amorphous HfO2 with 6.7 OH per nm², reaction Hf(NEtMe)4 → HfC12H32N4(H)* (in which the surface's O-H bond parts, with what it took from the surface in brackets; Hf(NEtMe)4 = tetrakis(ethylmethylamido)hafnium) at a full inhibitor layer of butanethiol (bound by BuSH + OH* → C4H9S* + H2O; 3.3 per nm²), 1.19 nm² cell, gas at 10 Pa by transition-state theory on rev-vdW-DF2//r²SCAN+rVV10 (remark: not checked against measurements; from a constrained structure, not a true saddle; one patch of a glass that a learned potential made; the product can fall back, so it assumes a further step that takes 1 s; the top may be a constrained point on the way into the layer; with estimated vibrations) -> base-10 logarithm of the per-site net rate in s⁻¹ at 250 °C, assuming no competing reactions -8.8, base-10 logarithm of the per-site net rate in s⁻¹ at 350 °C, assuming no competing reactions -10.3
bare TiN(100), reaction [CH3O]* + Mo(cht)(CO)3 → [CH3O]Mo(cht)(CO)2* + CO (Mo(cht)(CO)3 = tricarbonyl(cycloheptatriene)molybdenum) at a full inhibitor layer of trimethoxy(propyl)silane (bound by Si(nPr)(OMe)3 → SiC5H13O2* + CH3O*; 1.7 per nm²), 1.78 nm² cell, gas at 10 Pa by transition-state theory on rev-vdW-DF2//r²SCAN+rVV10 (remark: not checked against measurements; a spectator ligand has slipped on or left its metal; an unconfirmed saddle; the separated products may be too high; with estimated vibrations) -> base-10 logarithm of the per-site net rate in s⁻¹ at 150 °C, assuming no competing reactions -18.4, base-10 logarithm of the per-site net rate in s⁻¹ at 250 °C, assuming no competing reactions -15.5, base-10 logarithm of the per-site net rate in s⁻¹ at 350 °C, assuming no competing reactions -13.5
hydroxylated α-cristobalite SiO2(101) (4.9 single silanols/nm²), reaction O-H* + Hf(MeCp)2Me(OMe) → O-Hf(MeCp)2Me* + MeOH (Hf(MeCp)2Me(OMe) = methoxo(methyl)bis(methylcyclopentadienyl)hafnium), surface cell area 1.63 nm², p = 10 Pa by transition-state theory on r²SCAN+rVV10 (remark: this method missed its lab check on sticking probabilities) -> base-10 logarithm of the per-site net rate in s⁻¹ at 150 °C, assuming no competing reactions 3.9, base-10 logarithm of the per-site net rate in s⁻¹ at 250 °C, assuming no competing reactions 2.6, base-10 logarithm of the per-site net rate in s⁻¹ at 350 °C, assuming no competing reactions 1.4, base-10 logarithm of the per-site net rate in s⁻¹ at 450 °C, assuming no competing reactions 0.6
bare W(110), reaction MoCl5 → MoCl4* + Cl* at a full inhibitor layer of pinacolborane (bound by HBpin → BC6H12O2* + ½ H2; 2.7 per nm²), 1.48 nm² cell, gas at 10 Pa by transition-state theory on optB88-vdW//r²SCAN+rVV10 (remark: not checked against measurements; each molecule is taken to wait as the bound ion; from a constrained structure, not a true saddle; the adsorbed precursor is ionized, so this holds only at about one per cell; the inhibitors move aside, over an unknown barrier; the rate leaves out the wait in a deeper state, so may be far too fast; the top may be a constrained point on the way into the layer; with estimated vibrations) -> base-10 logarithm of the per-site net rate in s⁻¹ at 250 °C, assuming no competing reactions -0.9, base-10 logarithm of the per-site net rate in s⁻¹ at 400 °C, assuming no competing reactions 2.0, base-10 logarithm of the per-site net rate in s⁻¹ at 550 °C, assuming no competing reactions 2.8
clean Cu(111), reaction Ru(EtCp)(dmpd) → Ru(dmpd)* + EtCp* (Ru(EtCp)(dmpd) = (2,4-dimethylpentadienyl)(ethylcyclopentadienyl)ruthenium) at a full inhibitor layer of butanethiol (bound by BuSH → C4H9S* + ½ H2; 6.1 per nm²), less one molecule per cell,, surface cell area 1.48 nm², p = 10 Pa by transition-state theory on r²SCAN+rVV10 (remark: not checked against measurements; a surface atom is drawn up, over an unknown barrier; from a constrained structure, not a true saddle; its electronic state is in doubt; the final products' energy is unknown; with estimated vibrations) -> base-10 logarithm of the per-site net rate in s⁻¹ at 150 °C, assuming no competing reactions -50.2, base-10 logarithm of the per-site net rate in s⁻¹ at 250 °C, assuming no competing reactions -40.9, base-10 logarithm of the per-site net rate in s⁻¹ at 350 °C, assuming no competing reactions -34.5
clean Ru(0001), reaction [C2H5O]* + RuCp2 → C5H5* + [C2H5O]Ru(C5H5) (RuCp2 = bis(cyclopentadienyl)ruthenium) at a full inhibitor layer of ethanol (bound by EtOH → C2H5O* + ½ H2; 5.7 per nm²), less one molecule per cell,, surface cell area 1.57 nm², p = 10 Pa by transition-state theory on r²SCAN+rVV10 (remark: not checked against measurements; a lower path may exist; an inhibitor lifts off the surface, over an unknown barrier; from a constrained structure, not a true saddle; the separated products may be too high; with estimated vibrations) -> base-10 logarithm of the per-site net rate in s⁻¹ at 150 °C, assuming no competing reactions -13.2, base-10 logarithm of the per-site net rate in s⁻¹ at 250 °C, assuming no competing reactions -10.8